{"formula": "Sc₅Ga₂Sb", "sg": "I4/mcm", "xc": "r²SCAN+rVV10", "Sb EFG Vzz [10²¹ V/m²]": 2.51, "ηQ(Sb)": 0.00, "position of the highest-frequency Sb-121 NQR line [MHz]": 9.90}